{"compound": "PdSiTe3", "space_group": "C2/m", "method": "r2SCAN+rVV10", "palladium 4d occupation number per atom": 9.3, "normalized first moment of the occupied Pd 4d projected density of states about the VBM [eV]": -2.63, "silicon 3p occupation number per atom": 2.5, "tellurium 5s occupation number per atom": 1.8, "normalized first moment of the occupied Te 5s projected density of states about the VBM [eV]": -11.20, "tellurium 5p occupation number per atom": 4.2}
{"compound": "magnesium rhodium beryllium boride Mg2Rh5BeB2", "space_group": "P4/mbm", "method": "r²SCAN", "ε2^inter(0.5 eV)": 61, "ε2^inter(0.75 eV)": 38, "ε2^inter(1 eV)": 23, "ε2^inter(1.25 eV)": 16, "ε2^inter(1.5 eV)": 16, "ε2^inter(2 eV)": 13}
{"compound": "C16H14ClNO3S", "space_group": "P1", "method": "r2SCAN with spin–orbit coupling", "spin splitting of the valence band [meV]": 0.00, "SOC-induced conduction-band spin splitting [meV]": 0.00}
{"compound": "Be2As2O7", "space_group": "C2/c", "method": "r2SCAN shifted to the HSE06 gap", "optical absorption edge at 1 μm⁻¹ (direct transitions only) [eV]": 6.12, "calculated optical absorption onset relative to Eg [eV]": 0.24, "optical absorption edge at 10 μm⁻¹ (direct transitions only) [eV]": 6.78, "direct-transition absorption coefficient α(589 nm) [per μm]": 0.00, "theoretical maximum power conversion efficiency of a 0.5 μm thick solar cell from direct absorption [%]": 0.0}
{"compound": "AlLi2BS4", "space_group": "I-4", "method": "r²SCAN", "electron DOS effective mass [m₀]": 0.44, "effective density of states in the conduction band at 300 K [cm⁻³]": 7.4e+18, "energy separation to the next conduction band [eV]": 1.68, "valence-band hole effective mass [m₀]": 1.1, "effective hole mass for density of states calculations [m₀]": 1.1, "effective density of states at the valence band edge at 300 K [cm⁻³]": 3e+19}
{"compound": "NaRbSO4", "space_group": "P31c", "method": "r²SCAN", "hole effective mass in the ab plane [m₀]": 20, "mh* (∥ c) [m₀]": 5.6}
{"compound": "strontium manganese molybdenum oxide Sr3Mn2MoO9", "space_group": "P-3m1", "method": "r2SCAN+U", "density of states at the Fermi level [per eV per atom]": 0.031}
{"compound": "cesium hexachloroselenate", "space_group": "Fm-3m", "method": "HSE06", "calculated E_gap [eV]": 3.28}